CrCo<sub>2</sub>Ga in I4/mmm, No. 139
functional: HSE06 hybrid DFT
magnetic moment per atom: 1.72 μB/atom
expt.: CrCo2Ga (Fm-3m): saturation moment per atom 0.752 μB (spontaneous moment from magnetization)

VAg<sub>3</sub> in Pm-3m, No. 221
functional: r2SCAN+rVV10
magnetic moment per atom: 0.94 μB/atom

SrCr<sub>2</sub>C<sub>2</sub> in I4/mmm, No. 139
functional: SCAN
magnetic moment per atom: 0.80 μB/atom

wolframite-type NiMoO4 in P2/c, -3% biaxial strain in the (001) plane
functional: PBEsol+U
remark: not the ground state
magnetic moment per atom: 0.33 μB/atom

ZrVAs<sub>2</sub> in P6<sub>3</sub>mc, No. 186
functional: DFT (PBEsol)
remark: not the ground state
magnetic moment per atom: 0.22 μB/atom

CrBr2Cl in P1
functional: DD-r2SCANH
magnetic moment per atom: 0.75 μB/atom

eta-Mn<sub>3</sub>N<sub>2</sub> in I4/mmm, No. 139, under uniaxial strain of -2.4% in the [001] direction
functional: DFT-LDA
magnetic moment per atom: 0.00 μB/atom

CuNiO2 in C2/m, +1% biaxial strain in the (001) plane, other dimensions held
functional: r2SCAN+rVV10
remark: doubtful
magnetic moment per atom: 0.25 μB/atom